compound & system & method & remark & result \\
\hline
gaseous MoCl4(OMe)⁻ & triplet, anion of: tetrachloro(methoxo)molybdenum & ωB97X-D3(BJ) & - & max. Hirshfeld spin on any one Cl atom 0.10; Hirshfeld spin population on the methoxy ligand 0.06 \\
gaseous MoCl3(NMe2) & name: trichloro(dimethylamido)molybdenum & ωB97X-D3(BJ) & - & max. Hirshfeld spin on any one Cl atom 0.17; Hirshfeld α − β electron population of the N(CH₃)₂ fragment 0.06 \\
gaseous TiCl4(OH2)⁺ & doublet, cation of: aquatetrachlorotitanium & ωB97X-D3(BJ) & - & max. Hirshfeld spin on any one Cl atom 0.52; Hirshfeld spin population on the aqua ligand 0.0 \\
gaseous GaCl3(OMe2)⁺ & doublet, cation of: trichloro(dimethyl ether)gallium & ωB97X-D3(BJ) & - & max. Hirshfeld spin on any one Cl atom 0.50; Hirshfeld spin population on the dimethyl ether ligand 0.00 \\
gaseous InCl3(NHMe2)⁻ & doublet, anion of: trichloro(dimethylamine)indium & ωB97X-D3(BJ) & - & max. Hirshfeld spin on any one Cl atom 0.15; Hirshfeld spin population on the dimethylamine ligand 0.01 \\
gaseous TaCl4(NEt2)⁺ & doublet, cation of: tetrachloro(diethylamido)tantalum & ωB97X-D3(BJ) & the ion is at best metastable & max. Hirshfeld spin on any one Cl atom 0.06; Hirshfeld spin population of the diethylamido group 0.90 \\
gaseous SnCl3(acac)⁻ & doublet, anion of: (acetylacetonato)trichlorotin & ωB97X-D3(BJ) & - & max. Hirshfeld spin on any one Cl atom 0.17; Hirshfeld spin population on the acetylacetonato ligand 0.06 \\
gaseous MoOCl3 & name: trichlorooxomolybdenum & ωB97X-D3(BJ) & - & max. Hirshfeld spin on any one Cl atom 0.11 \\